Computed values

We ran HSE12 on monoclinic ordered Na0.5Li0.5VSe2 (No. 12) and found that its calculated energy gap is 0.63 eV.